PBEsol ΔSCF on r²SCAN+rVV10 geometries predicts that a surface Ru atom (bonded to 3 H and 9 Ru, and to Si of the adsorbate; 0.2 Å above the adsorbate-free surface's top heavy atom) beside intact adsorbed SiF2 on Ru(0001), with a full layer of H in fcc hollows (coverage 0.99 per nm²) (remark: its lab check passed, but had no case like this; a bond of the surface opens) has a binding energy of the Ru 3d5/2 photoemission line (zero at the Fermi level, calibrated using one measured line) of 279.98 eV and a XPS chemical shift of Ru 3d5/2 from the substrate component of -0.01 eV.